crystal	system	method	remark	impurity–vacancy binding energy with a neighboring V_Ti (positive values mean attraction) [eV]	E_m into a neighbouring V_Ti [eV]
Pt on Ti's site in amorphous Ru50Ti50	mean over sites	PBEsol on r2SCAN geometries	not checked against measurements; a learned potential made the glass; only 1 site gave a value; sites were chosen for an easy hop of the host's atom	0.09	1.19